Computed values

crystal & case & method & remark & result \\
\hline
MoCl4 at Si-terminated MoSi2(112) (tetragonal polymorph) precovered by 4.0 N(CH3)2 per nm² & cell cross-section 1.24 nm^2 & r²SCAN+rVV10//rev-vdW-DF2 & the same calculation in rev-vdW-DF2 missed its lab check on clean surfaces; the surface itself rearranges; a bond is so stretched that an adsorbate may be little more than its pieces; the layer rearranges into a higher form than its reference, and a lower one may exist; an adsorbed state may be short-lived & Ead (negative = bound) -0.45 eV \\
SiHCl3* on Si-terminated RhSi(011) (MnP prototype, b < a < c) at a preadsorbed Rh coverage of 20.2 nm⁻² & cell cross-section 1.58 nm^2 & rev-vdW-DF2 & this method missed its lab check on clean surfaces; an adsorbed state may be short-lived; it may split as it lands & Ead (negative = bound) -0.82 eV; adsorption energy difference from the bare surface (positive if weaker) -0.33 eV \\